formula & space group & case & theory & substitution energy [eV] \\
\hline
Ti2Rh6B & Fm-3m & Zr substituting for Ti, 1 in 8 & r²SCAN & -0.59 \\